Calculations on TlPuGeS4 (P-1) with r2SCAN+rVV10 yield a field gradient Vzz (Tl) of 5.11 ×10²¹ V/m², a field gradient's asymmetry (Tl) of 0.80, a field gradient Vzz (Ge) of -3.36 ×10²¹ V/m², a field gradient's asymmetry (Ge) of 0.60, a quadrupole coupling size (Ge) of 15.9 MHz and a highest NQR line (Ge) of 2.58 MHz.
With DFT (r2SCAN), we obtain for CrNiSb2 (chromium nickel antimonide) (P-3m1) a field gradient Vzz (Cr) of -3.16 ×10²¹ V/m², a field gradient's asymmetry (Cr) of 0.00, a quadrupole coupling size (Cr) of 11.5 MHz, a highest NQR line (Cr) of 5.73 MHz, a field gradient Vzz (Ni) of -1.38 ×10²¹ V/m² and a field gradient's asymmetry (Ni) of 0.00.